When a Ga atom (bonded to 4 O; 3.92 Å from the defect) at an O vacancy holding one H (charge -1; as H on metal; the missing O was bonded to 4 Zn; nearest metals Zn at 1.8 Å, Zn at 1.8 Å, Zn at 2.0 Å, Zn at 2.2 Å and Ga at 3.1 Å) in amorphous oxide of Ga and Zn in the atomic ratio 1:2 is calculated with HSE06 on r2SCAN geometries (remark: such values missed their lab check; a learned potential made the glass; it may ionize in a larger cell; metals trap two of the electrons, and in HSE06 such forms are almost never as stable as charge +1), the nuclear quadrupole coupling constant C_Q of ⁷¹Ga is 14.4 MHz. We ran LAK on r2SCAN geometries on a Ga atom (with a share of the trapped electrons; neighbours O at 1.87, 1.90 and 1.99 Å; nearest metal Ga at 2.46 Å; 4.18 Å from the defect) at interstitial H (charge -1; as a hydroxyl; nearest metals Zn at 2.4 Å, Zn at 2.5 Å, Ga at 2.6 Å, Ga at 2.8 Å and Zn at 3.0 Å) in amorphous Ga-Zn oxide (Ga:Zn = 1:1) (remark: such values missed their lab check; a learned potential made the glass; metals trap two of the electrons; includes a lasting rearrangement of the glass) and found that its nuclear quadrupole coupling constant C_Q of ⁷¹Ga is 21.8 MHz and its asymmetry parameter of the nuclear quadrupole interaction is 0.59. We ran LAK on r2SCAN geometries on a Ga atom (bonded to 5 O; to 4 O without the defect; 3.97 Å from the defect) at an O vacancy with one H 2.5 Å away (charge -1; as H on metal; the missing O was bonded to 3 Ga; the metals nearest to the vacant site are Ga at 1.1 Å, Ga at 1.6 Å, Ga at 2.5 Å, Ga at 3.1 Å and Ga at 3.4 Å) in a-Ga2O3 (remark: such values missed their lab check; a learned potential made the glass; metals trap two of the electrons) and found that its nuclear quadrupole coupling constant C_Q of ⁷¹Ga is 17.8 MHz. We ran HSE06 on r2SCAN geometries on a Ga atom (bonded to 4 O at 1.82 to 1.92 Å) (the 2nd highest in coupling of 3 such) in amorphous oxide of Ga and Zn in the atomic ratio 5:1 (non-defective cell, melt-quench realization 6) (remark: such values missed their lab check; a learned potential made the glass) and found that its nuclear quadrupole coupling constant C_Q of ⁷¹Ga is -14.5 MHz. When a Ga atom (bonded to 5 O at 1.87 to 2.06 Å) in amorphous In-Ga-Zn oxide (In:Ga:Zn = 1:4:1) (defect-free, quenched sample 6) is calculated with r²SCAN (remark: such values missed their lab check; a learned potential made the glass), the nuclear quadrupole coupling constant C_Q of ⁷¹Ga is -11.6 MHz and the asymmetry parameter of the nuclear quadrupole interaction is 0.61. When a Ga atom (bonded to 4 O; 3.62 Å from the defect) at an O vacancy (charge +2; the missing O was bonded to 2 Ga and 1 Zn; nearest metals Zn at 1.7 Å, Ga at 2.2 Å, Ga at 2.6 Å, Ga at 3.1 Å and Zn at 3.1 Å) in amorphous oxide of Ga and Zn in the atomic ratio 2:1 is calculated with LAK on r2SCAN geometries (remark: such values missed their lab check; a learned potential made the glass; includes a lasting rearrangement of the glass), the nuclear quadrupole coupling constant C_Q of ⁷¹Ga is -23.3 MHz. We ran LAK on r2SCAN geometries on a Ga atom (bonded to 5 O; to 4 O without the defect; 2.28 Å from the defect) at an O vacancy (charge +2; the missing O was bonded to 1 In and 2 Ga; nearest metals Ga at 1.8 Å, Ga at 2.3 Å, In at 2.5 Å, In at 3.1 Å and In at 3.4 Å) in amorphous oxide of In and Ga in the atomic ratio 1:1 (remark: such values missed their lab check; a learned potential made the glass) and found that its nuclear quadrupole coupling constant C_Q of ⁷¹Ga is -19.4 MHz. When a Ga atom (bonded to 4 O; 3.93 Å from the defect) at an O vacancy holding one H (charge -1; as H on metal; the missing O was bonded to 3 In and 1 Zn; nearest metals Zn at 2.1 Å, In at 2.3 Å, In at 2.5 Å, In at 2.5 Å and In at 2.8 Å) in low-density non-crystalline InGaZnO4 (mass density 5.53 g/cm³) is calculated with HSE06 on r2SCAN geometries (remark: such values missed their lab check; a learned potential made the glass; it may ionize in a larger cell; metals trap two of the electrons, and in HSE06 such forms are almost never as stable as charge +1; the sign means little, as η is near 1), the nuclear quadrupole coupling constant C_Q of ⁷¹Ga is -9.0 MHz. When a Ga atom (bonded to 5 O; to 6 O without the defect; 2.31 Å from the defect) at an O vacancy (charge 0; the missing O was bonded to 3 Ga; nearest metals Ga at 1.6 Å, Ga at 1.7 Å, Ga at 2.3 Å, Ga at 2.9 Å and Ga at 3.1 Å) in amorphous In-Ga oxide (In:Ga = 1:2) is calculated with LAK on r2SCAN geometries (remark: such values missed their lab check; a learned potential made the glass), the nuclear quadrupole coupling constant C_Q of ⁷¹Ga is -16.3 MHz. When a Ga atom (bonded to 4 O; 3.40 Å from the defect) at interstitial H (charge -1; as H on metal; nearest metals Zn at 1.6 Å, Zn at 1.7 Å, Zn at 2.9 Å, Zn at 3.1 Å and Zn at 3.2 Å) in amorphous oxide with a metal composition of In:Ga:Zn = 1:3:6 is calculated with HSE06 on r2SCAN geometries (remark: such values missed their lab check; a learned potential made the glass; usually not the lowest form at this charge; includes a lasting rearrangement of the glass), the nuclear quadrupole coupling constant C_Q of ⁷¹Ga is 16.5 MHz. We ran r²SCAN on a Ga atom (bonded to 4 O at 1.83 to 1.89 Å) in amorphous In-Ga-Zn oxide (In:Ga:Zn = 2:1:3) (defect-free, quenched sample 6) (remark: such values missed their lab check; a learned potential made the glass) and found that its nuclear quadrupole coupling constant C_Q of ⁷¹Ga is 15.8 MHz and its asymmetry parameter of the nuclear quadrupole interaction is 0.60. We ran HSE06 on r2SCAN geometries on a Ga atom (bonded to 4 O; 3.68 Å from the defect) at interstitial H (charge -1; as a hydroxyl; nearest metals Ga at 2.7 Å, Ga at 2.7 Å, In at 2.8 Å, In at 2.8 Å and Ga at 3.2 Å) in amorphous In-Ga oxide (In:Ga = 3:1) (remark: such values missed their lab check; a learned potential made the glass; metals trap two of the electrons, and in HSE06 such forms are almost never as stable as charge +1; includes a lasting rearrangement of the glass) and found that its nuclear quadrupole coupling constant C_Q of ⁷¹Ga is 24.8 MHz. We ran LAK on r2SCAN geometries on a Ga atom (bonded to 5 O; to 6 O without the defect; 2.77 Å from the defect) at interstitial H (charge +1; as a hydroxyl; nearest metals Ga at 2.4 Å, Ga at 2.8 Å, Ga at 2.8 Å, Zn at 2.8 Å and Ga at 2.9 Å) in amorphous oxide with a metal composition of In:Ga:Zn = 1:2:1 (remark: such values missed their lab check; a learned potential made the glass; includes a lasting rearrangement of the glass) and found that its nuclear quadrupole coupling constant C_Q of ⁷¹Ga is 15.7 MHz. We ran LAK on r2SCAN geometries on a Ga atom (bonded to 5 O; 2.36 Å from the defect) at an O vacancy holding one H (charge +1; as H on metal; the missing O was bonded to 3 Ga; nearest metals Ga at 1.9 Å, Ga at 2.1 Å, Ga at 2.4 Å, Ga at 3.4 Å and Ga at 3.6 Å) in amorphous In-Ga oxide (In:Ga = 1:5) (remark: such values missed their lab check; a learned potential made the glass; includes a lasting rearrangement of the glass) and found that its nuclear quadrupole coupling constant C_Q of ⁷¹Ga is 32.9 MHz. We ran HSE06 on r2SCAN geometries on a Ga atom (bonded to 4 O; 3.19 Å from the defect) at an O vacancy holding one H (charge -1; as H on metal; the missing O was bonded to 2 In, 1 Ga and 1 Zn; nearest metals Ga at 1.9 Å, Zn at 2.1 Å, In at 2.2 Å, In at 2.4 Å and In at 3.6 Å) in amorphous oxide with a metal composition of In:Ga:Zn = 3:2:1 (remark: such values missed their lab check; a learned potential made the glass; it may ionize in a larger cell; metals trap two of the electrons, and in HSE06 such forms are almost never as stable as charge +1; the sign means little, as η is near 1) and found that its nuclear quadrupole coupling constant C_Q of ⁷¹Ga is 6.2 MHz. When a Ga atom (bonded to 4 O; 3.76 Å from the defect) at an O vacancy holding one H (charge -1; as H on metal; the missing O was bonded to 1 In and 3 Zn; nearest metals Zn at 1.7 Å, Zn at 1.9 Å, In at 2.0 Å, Zn at 2.1 Å and Zn at 3.3 Å) in amorphous In-Ga-Zn oxide (In:Ga:Zn = 3:1:2) is calculated with HSE06 on r2SCAN geometries (remark: such values missed their lab check; a learned potential made the glass; it may ionize in a larger cell; metals trap two of the electrons, and in HSE06 such forms are almost never as stable as charge +1), the nuclear quadrupole coupling constant C_Q of ⁷¹Ga is -7.5 MHz.